Computed values

According to MACE-MPA-0 (machine-learned potential), the lanthanum yttrium lutetium oxide La2Y2Lu2O9 [P3m1, trigonal] has a ΔE_f of -3.62 eV atom⁻¹.
According to DFT (PBEsol), GaAlNP [Pmc21, orthorhombic] (biaxially strained by +0.75% in the (001) plane) has a longest Al–neighbour distance in the first coordination sphere of 1.904 angstrom and a strain perpendicular to the (001) plane of -0.370 %.
According to HSE06@PBE, silicon carbide [P3m1, trigonal] (under 1.5 GPa pressure) has a calculated lowest direct bandgap of 3.923 eV. Measurements on SiC (cubic, F-43m) at ambient pressure find a smallest direct gap of 6.0 eV (300 K).
According to r2SCAN meta-GGA, the lithium cobalt hafnium oxide LiCoHfO4 [Imma, orthorhombic] has a total magnetic moment per atom of 0.00 μB per atom.